First-principles data

compound  symmetry  theory  atomic volume [Å^3/atom]
CaBaSi2N4  No. 14  r2SCAN+rVV10  13.8
Be4Pd5Se  No. 139  DFT (PBEsol)  12.6
Ag24CAs7HS31  Cm  r2SCANh  22.3
Mg5SeS4  R3m  r2SCAN meta-GGA  18.2
IrMg3O6  No. 148  r2SCAN meta-GGA  10.8
BiK3O3  No. 217  BEEF-vdW  23.5
KLa12Sn2VO24  R3  r2SCAN meta-GGA  17.4
Li5TiN3  Imm2  r2SCANh  9.3
ZnNi9O12H8F4  No. 10  r2SCAN+U  8.6
SnRh2As  No. 31  r2SCAN+rVV10  16.7
PtCdO3  No. 148  r2SCAN meta-GGA  12.4
CuRh7Ge8  No. 8  r2SCAN meta-GGA  15.1
Al32Na5Ge4  No. 99  r2SCAN+rVV10  17.8
AlCu9  No. 51  r2SCAN meta-GGA  11.7
Ga2Zn5Mg6Sb2O18F2  No. 82  r2SCAN meta-GGA  10.9
ZrAg2SiO5  No. 52  r2SCAN meta-GGA  12.8